We ran r2SCAN molecular dynamics on one impact of a neutral 25 eV Ar atom on H-terminated Si(111) with 5.2 H per nm² replaced by F (along the normal, straight-in line passing 1.28 Å from F (z = +1.6 Å) and 1.25 Å from Si (z = −0.1 Å), z from the top, slab at 0 K) (remark: one trajectory, not a mean) and found that its kinetic energy of the remaining atoms at the end of the simulation (532 fs) is 3.12 eV, its potential energy change at the end of the simulation (532 fs) is 12.67 eV and its E_diss (damping into the surrounding solid, end of the 532 fs run) is 9.32 eV. We ran r2SCAN molecular dynamics on one impact of a neutral 25 eV Ar atom on β-Si3N4(0001) with 6.0 NH2 and 6.0 NH per nm², after 4.0 exchanges per nm² of NH2 for F (incident along the normal, aimed at a point 0.1 Å from the highest Si atom, on a line that passes 0.54 Å from H 0.8 Å above the top and 0.95 Å from N at the top, slab at 0 K) (remark: the total energy wasn't well conserved; one trajectory, not a mean) and found that its kinetic energy of the remaining atoms at the end of the simulation (277 fs) is 4.49 eV, its potential energy change at the end of the simulation (277 fs) is 6.39 eV and its E_diss (damping into the surrounding solid, end of the 277 fs run) is 10.73 eV.